DFT results

| crystal | case | functional | remark | result |
|---|---|---|---|---|
| interstitial oxygen in amorphous gallium zinc oxide (Ga:Zn = 1:1) | at a site where it rests at charge 0 as a peroxide ion, with O bonded to Ga at 1.91 Å, Zn at 2.00 Å, and O bonded to Ga at 1.89 Å, Zn at 2.32 Å, Fermi level at the conduction band minimum, against ½O2 | HISS | a learned potential made the glass; not checked against measurements, and a related check on crystals missed; a single hole may be bound too weakly; one site in one model; a lower form of another sort isn't counted | formation energy (charge -1) -0.34 eV |
| N on O's site in amorphous In-Ga-Zn oxide (In:Ga:Zn = 1:1:4) | at an O site originally bonded to Zn at 1.99 Å, Zn at 2.03 Å, Zn at 2.04 Å, Zn at 2.09 Å, Fermi level at the conduction band minimum, against ½N2 and ½O2 | HISS | a learned potential made the glass; not checked against measurements, and a related check on crystals missed; a single hole may be bound too weakly; one site in one model | formation energy (charge 0) 4.78 eV |
| N(CH3)2(ads) on Ti5Si3(0001) with Si/Ti termination | - | RPBE//rev-vdW-DF2 | the same calculation in rev-vdW-DF2 missed its lab check; its magnetic state may differ from rev-vdW-DF2's; the program warned about an electronic state | formation energy (against CH4(g), NH3(g) and H2(g)) 1.61 eV |
| Ru(CH2C(CH)CH2)(CO)3 adsorbed on Ru/Si-terminated CsCl-type RuSi(110) | - | RPBE//rev-vdW-DF2 | the same calculation in rev-vdW-DF2 missed its lab check | formation energy (against Ru(s), CH4(g), H2O(g) and H2(g)) 11.27 eV |
| Ru(chd)(CO)2 adsorbed on Ru(10-15) | chd: 1,3-cyclohexadiene | optB88-vdW//rev-vdW-DF2 | the same calculation in rev-vdW-DF2 missed its lab check; some starts fell apart, so it may be short-lived | formation energy (against Ru(s), CH4(g), H2O(g) and H2(g)) 5.53 eV |
| ScI adsorbed on the Al/Sc-terminated (111) surface of Al3Sc precovered with Al at 13.8 nm⁻² | 1.16 nm² cell | rev-vdW-DF2 | this method missed its lab check on clean surfaces | formation energy (against Sc(s), HI(g) and H2(g)) -1.91 eV; change in adsorption energy from the clean surface (positive if weaker) 0.42 eV |
| interstitial fluorine in amorphous indium zinc oxide (In:Zn = 1:3) | at a site where it rests at charge -1 as a fluoride ion, with F bonded to Zn at 1.96 Å, Zn at 2.31 Å, Fermi level at the conduction band minimum, against ½F2 | HISS | a learned potential made the glass; not checked against measurements; one site in one model | formation energy (charge -1) -3.17 eV |
| N dopant at the O site of amorphous In-Ga-O with cation ratio In:Ga = 3:1 | at an O site originally bonded to Ga at 1.95 Å, In at 2.14 Å, In at 2.26 Å, In at 2.45 Å, Fermi level at the conduction band minimum, against ½N2 and ½O2 | DFT-HSE06 | a learned potential made the glass; not checked against measurements, and a related check on crystals missed; one site in one model | formation energy (charge +1) 5.54 eV; formation energy (charge -1) 4.24 eV |
| CH2C(O)CHC(CH)O adsorbed on the Rh(111) surface precovered with 6.0 × 10^14 O atoms/cm² | 1.01 nm² cell | RPBE//rev-vdW-DF2 | the same calculation in rev-vdW-DF2 missed its lab check on clean surfaces | formation energy (against CH4(g), H2O(g) and H2(g)) 9.13 eV; change in adsorption energy from the clean surface (positive if weaker) 1.25 eV |
| O at an interstitial site in low-density amorphous InGaZnO4, ρ = 4.75 g cm⁻³ | at a site where it rests at charge 0 as a peroxide ion, with O bonded to Zn at 1.92 Å, In at 2.20 Å, and O bonded to In at 2.14 Å, In at 2.31 Å, Fermi level at the conduction band minimum, against ½O2 | DFT-HSE06 | a learned potential made the glass; not checked against measurements, and a related check on crystals missed; a single hole may be bound too weakly; one site in one model; includes a lasting rearrangement of the glass | formation energy (charge -1) 0.44 eV |
| interstitial H near the interface of amorphous Al2O3 on amorphous SiO2 | 0.3 Å into the amorphous SiO2 from interface 2, bonded to 1 O at charge +1, bonded to 1 Al at charge -1, Fermi level at the VBM of amorphous Al2O3, against H2 molecules | DFT-r2SCAN | one site in one model; not checked against measurements | formation energy (charge +1) -2.39 eV; formation energy (charge -1) 3.67 eV |
| IrO(EtCp) adsorbed on Ir(211) | - | rev-vdW-DF2 | this method missed its lab check | formation energy (against Ir(s), CH4(g), H2O(g) and H2(g)) 5.28 eV |
| Hf(HN(CH3)2)(N(CH3)2)(NH) adsorbed on Hf/N-terminated HfN(100) | - | optB88-vdW//rev-vdW-DF2 | the same calculation in rev-vdW-DF2 missed its lab check; the program warned about an electronic state | formation energy (against Hf(s), CH4(g), NH3(g) and H2(g)) -0.14 eV |
| interstitial chlorine in amorphous gallium zinc oxide (Ga:Zn = 1:2) | at a site where it rests at charge -1 as a chloride ion, with Cl bonded to Zn at 2.27 Å, Fermi level at the conduction band minimum, against ½Cl2 | DFT-HSE06 | a learned potential made the glass; not checked against measurements; one site in one model | formation energy (charge -1) -1.82 eV |
| c-[CH(SiH)CHCHCHCH] adsorbed on NbSi2(10-12) with Si termination | - | RPBE//rev-vdW-DF2 | the same calculation in rev-vdW-DF2 missed its lab check | formation energy (against SiH4(g), CH4(g) and H2(g)) 6.33 eV |
| CHCHC(O)CHCCHC_ads on nickel (111) | - | r2SCAN+rVV10//rev-vdW-DF2 | the same calculation in rev-vdW-DF2 missed its lab check | formation energy (against CH4(g), H2O(g) and H2(g)) 9.24 eV |